First-principles data

compound  space group  case  functional  surface energy γ [J/m2]
Fe5Co2  R-3m  (10-11) surface, 10.1 Å film  EAM (force field)  2.02